[HSE06] ordered Si0.5Ge0.5 in Pmma, No. 51, under biaxial strain of -1.5% in the (001) plane: calculated minimum direct band gap = 1.238 eV
[revTPSS] rock-salt BaS, at a pressure of 3 GPa: calculated minimum direct band gap = 2.221 eV [experiment: BaS (NaCl type, Fm-3m) at ambient pressure: smallest direct gap 3.94 eV (single crystal, 2 K, direct gap at X point)]